Simulation summary

crystal	system	functional	remark	result
clean (001)-oriented C54 TiSi2 surface	surface Ti atom (bonded to 8 Si; 0.1 Å below the surface's top heavy atom; one of 8 alike)	RPBE ΔSCF on r2SCAN+rVV10 geometries	its lab check passed, but had no case like this; the thin slab distorts; the surface is metastable, as it has a lower form; its calibration, in a metal, may not carry over	Ti 2p3/2 binding energy (referenced to the Fermi level, calibrated to one measured line) 453.75 eV
TiN(111), with a full layer of O in the places of the next N, and H on one O in three	surface Ti atom (bonded to 3 O, and to N of the adsorbate; 0.6 Å above the adsorbate-free surface's top heavy atom) beside intact adsorbed NH2, coverage 1.08 per nm²	r2SCAN ΔSCF on r2SCAN+rVV10 geometries	its lab check passed, but had no case like this; an idealized termination; its calibration, in a metal, may not carry over; at best metastable, as a reacted form is lower; a bond of the surface opens	Ti 2p3/2 binding energy (referenced to the Fermi level, calibrated to one measured line) 455.87 eV
pristine (110) facet of rutile-type TiO2	-	r2SCAN ΔSCF on r2SCAN+rVV10 geometries	its calibration, in a metal, may not carry over	Ti 2p3/2 core-level binding energy of an interior atom about 4 Å below the surface (relative to vacuum, calibrated against one experimental peak) 463.75 eV
monoclinic HfO2(010) slab contacted on both sides by TiN(001), with a surplus of 3.7 O atoms nm⁻²	Ti atom (bonded to 5 N at 1.94 to 2.15 Å; 2.3 Å from the defect's centre; in the electrode's outer plane) at an O vacancy (2.0 Å into the monoclinic HfO2(010) from the electrode's outer plane) in a stack	LAK ΔSCF on r2SCAN geometries	atoms' shifts narrowly missed their lab check; one small model of the interface; a lower structure may be missing	Ti 2p3/2 binding energy relative to the Fermi level, calibrated to one measured line 455.02 eV; shift in the titanium 2p binding energy from its average in the interior of the electrode in the structure without the defect 0.18 eV